Calculated properties

SevenNet-0 (machine-learned potential) gives NaLiTa2O6 (Amm2) a ΔH_f of -2.66 eV per atom. SevenNet-l3i5 (machine-learned potential) gives ScBa₂NbO₆ (P4/mmm, No. 123) a ΔH_f of -3.02 eV per atom. DFT-PBE predicts that TaWFe₄ (P3̄m1, No. 164) has a ΔH_f of -0.12 eV per atom. revPBE predicts that LuNbO₄ (P2₁, No. 4) (remark: doubtful: it includes the strain energy of another functional's geometry) has a ΔH_f of -2.87 eV per atom.